PBE0-D3(BJ)//ωB97X-D3(BJ) predicts that gaseous Bi(vinyl)3 (name: trivinylbismuth) (remark: not checked against measurements; the ion is at best metastable) has an adiabatic electron affinity (EA_a) of -0.18 eV and a VDE (anion) of 0.66 eV.
hybrid DFT (HSE06) gives a Si dangling bond (backed by two Si and one Ge, a model of the Pb1 centre) near the interface of SiO2 on strained Si0.75Ge0.25(001), lattice-matched in-plane to Si (1.0 Å into the Si0.75Ge0.25 from interface 1, total charge 0, reaction: Si-H + HF → Si-F + H2) (remark: one path at one site in one model; not checked against measurements) an energy at the top of the reaction barrier, taking the isolated uncharged passivated site plus HF in vacuum as zero of 1.71 eV and a reaction energy at infinite separation of reactants and products of -0.62 eV.
hybrid DFT (HSE06) predicts that chlorine incorporated in place of oxygen in an amorphous oxide of In, Ga and Zn in the atomic ratio 1:1:2 (for E_F at the conduction band minimum and ½Cl2 and ½O2 reservoirs, at the oxygen site formerly bound to zinc at 1.97 and 2.07 Å and indium at 2.13 and 2.29 Å) (remark: a learned potential made the glass; not checked against measurements; one site in one model; includes a lasting rearrangement of the glass) has an energy of formation for charge state -1 of 4.24 eV.
rev-vdW-DF2 predicts that oxygen replacing one aluminum atom in the outermost layer of the (110) surface of RhAl terminated by aluminum and rhodium (O displaced from the lattice site after relaxation) (remark: this method missed its lab check on pure metals; metastable, as the impurity lies lower away from the site) has an energy to replace one aluminum atom with oxygen, using gaseous H2O minus H2 as the source and solid aluminum as the sink of 2.99 eV and a seg. energy (ref. like site at depth 4.3 Å, negative favors this site) of -2.20 eV.
rev-vdW-DF2 gives ZrCp(NMe2)3 adsorbed on bare TiN(100) (intact molecule, surface coverage 0.86 nm^-2) a min. d(Zr–N), adsorbate Zr to surface N of 2.40 Å.
r²SCAN + T-matrix and Boltzmann transport gives substitutional carbon (C_{Si}) in Si (neutral point defects, number density 1·10²⁰ cm⁻³) (remark: this method missed its lab check) a lattice thermal conductivity κ_L at 300 K for a boundary mean free path of 20 nm of 14.3 W/m-K, a lattice thermal conductivity κ_L at 300 K for a boundary mean free path of 100 nm of 30.6 W/m-K and a lattice thermal conductivity κ_L at 300 K for a boundary mean free path of 1000 nm of 59.6 W/m-K.
r²SCAN+rVV10 on rev-vdW-DF2 geometries gives an ordered monolayer of the carboxylic acid C13H23F3O2 (R-COOH → RCOO* + H*, R = 12,12,12-trifluorododecyl, H* on a surface anion) on unmodified HfO2(-111) in the monoclinic phase (remark: this kind of calculation missed its lab check) a most favorable packing density by energy per molecule (2.29 or 4.58) of 2.29 molecules/nm².
PBE0-D3(BJ)/SMD//B3LYP-D4 gives the breaking of the Ge-O bond in a cluster model of SiGe, GeH2(SiH3)-OH, on reaction with HCl in the aqueous phase (3 additional explicit water molecules, 1 M preassociated etchant, associative pathway) (remark: this method missed its lab check) a reactant-complex free energy at 25 °C, referenced to the free reactants of 5.5 kJ mol⁻¹, a Gibbs activation energy ΔG‡ of TS1 measured from the separate reactants (2 H transfers with formation of the Ge-Cl bond, 25 °C) of 24.1 kJ mol⁻¹, a G(adduct intermediate) − G(separated reactants) at 25 °C of -1.2 kJ mol⁻¹ and a product-complex free energy at 25 °C, referenced to the free reactants of -4.4 kJ mol⁻¹.
hybrid DFT (HSE06) gives the oxygen–oxygen complex (O_{i}–O_{i}) in 4H-SiC (4H polytype, charge +1, spin 1/2, about Cs symmetry, nucleus: O with 1 C at 1.42 Å and 1 Si at 1.58 Å, part of the defect, 2.27 Å from the atom with the most spin) (remark: this charge is never the stable one) an oxygen-17 hyperfine interaction tensor eigenvalue closest to zero of -50.2 MHz, a ¹⁷O A-tensor eigenvalue of intermediate magnitude of -50.7 MHz, a ¹⁷O HFC principal value A_ii (greatest in magnitude) of -65.6 MHz and an A_iso^core(¹⁷O) of 3.04 MHz.
optB88-vdW//rev-vdW-DF2 gives SiClF adspecies on the Si-terminated (011) surface of IrSi (cell axes b < a < c) (remark: the same calculation in rev-vdW-DF2 missed its lab check) a formation energy with HF(g), SiH4(g), HCl(g) and H2(g) as reference species of -3.58 eV.
HSE06-D3(BJ)//r²SCAN+rVV10 gives the etch step (*N)2SiF2 + HF(g) + iPrOH(g) → (*N)SiF3 + *NH + CH3(CH(CH3)(OH))(g) (HF breaking the Si-N back bond, with iPrOH as the proton's relay; once the site has reacted with 1 HF; the site also has a dative bond to *NH2) on β-Si3N4(0001) (NH2: 6.0 nm⁻², NH: 6.0 nm⁻²) (lateral cell size: 1.50 nm²) (remark: r2SCAN+rVV10 missed its lab check on barriers; a lower adsorbed state, with the proton already passed, may exist; a lower path may exist) a barrier height ΔE‡ above the adsorbed pre-reaction complex of 1.40 eV.
r²SCAN with HSE06 band edges gives Fe on Ti's site in anatase TiO2 [I41/amd] (in the growth that favours it most, with chemical potentials relative to the elements of -2.59 eV for Fe and -7.8 eV for Ti) (remark: not checked against measurements) a formation energy at the VBM for charge state +1 of -0.15 eV, a formation energy at the VBM for charge state 0 of 1.33 eV, a formation energy at the VBM for charge state -1 of 2.88 eV and a defect formation energy with E_F halfway between the VBM and CBM of 1.06 eV.